First-principles data

When Cs₂SrCdCl₆ (Fm3̄m) is calculated with LDA, the mh* (harmonic average over directions) is 0.864 m_e.